{"compound": "the reaction Mo(PF3)6(g) + 3 O2(g) → Mo(s) + 6 POF3(g)", "method": "ωB97M-V with measured sublimation enthalpies", "remark": "this method missed its lab check", "enthalpy of reaction at 298 K [eV]": -15.08}